{"formula": "Mn3Ni", "sg": "Pm-3m", "xc": "r2SCAN", "remark": "doubtful: a missing or small moment may come from starting with too little spin, or none", "density [g/cm³]": 8.961, "mean distance to the nearest neighbour [Å]": 2.446, "mean distance from the Ni site to its 12 nearest neighbours [Å]": 2.446}